At the MACE-MPA-0 (machine-learned potential) level, Br3Cl3Cs2InNa (space group Fmm2) shows a bulk modulus of 16 GPa. According to PET-OMAD-S (machine-learned potential), B6Nb2Sc (space group P6/mmm) has a bulk modulus of 235 GPa. At the DFT (PBEsol) level, HfNNbSi (space group R3m) shows a bulk modulus of 192 GPa. According to MACE-MPA-0 (machine-learned potential), GeN4Sc2Zn (space group I-4) has a bulk modulus of 126 GPa. At the MACE-MPA-0 (machine-learned potential) level, In2MgSSeTe2 (space group P1) shows a bulk modulus of 27 GPa. At the DFT (PBEsol) level, C5GeSi4 (space group I-4) shows a bulk modulus of 214 GPa. At the MACE-MPA-0 (machine-learned potential) level, Ca4Ni (space group Pm-3m) shows a bulk modulus of 23 GPa. At the SOGGA level, CaSc2Pt3 (space group P4/mmm) shows a bulk modulus of 114 GPa. According to PET-OMat-S (machine-learned potential), NiRhZn4 (space group I4/mmm) has a bulk modulus of 100 GPa. According to PET-OMat-S (machine-learned potential), As2HgSn (space group I-42d) has a bulk modulus of 46 GPa. According to DFT (PBEsol), Cd5PbTe6 (space group R3) has a bulk modulus of 35 GPa. According to DFT (PBEsol), AuCu2Hf3In3Pd3 (space group Imm2) has a bulk modulus of 152 GPa.